Simulation summary

Compound; System; Method; Remark; Result
unimolecular decomposition of RhClBr2(g) to RhClBr(g) and Br(g); -; r²SCAN-D4//ωB97X-D3(BJ); "not checked against measurements; a ground state's spin is unsure"; bond dissociation energy D_0 1.96 eV
m-HfO2; oxygen monovacancy (V_O), charge -1, spin 1/2, on the O site with 4 Hf at a mean 2.20 Å, about C1 symmetry, nucleus: Hf with 6 O at 2.08 to 2.26 Å, with the most spin; PBEsol on HSE06 geometries; -; integrated spin magnetization in the atom's Voronoi volume 0.216 electrons
V_O near the a-La2O3/a-SiO2 interface; 1.8 Å into the amorphous La2O3 from interface 1, total charge 0, reaction: the O vacancy + H2 → 2 H on its cations; HSE; "one path at one site in one model; a lower spin state wasn't relaxed; not checked against measurements"; apparent reaction barrier measured from the isolated neutral site and gaseous H2 0.56 eV
gaseous Rh(NMe2)2⁻; singlet, anion of: bis(dimethylamido)rhodium; ωB97X-D3(BJ); a ground state's spin is unsure; "distance between the central Rh atom and a coordinating N atom 1.942 Å; angle between two Rh–N bonds 180 degrees"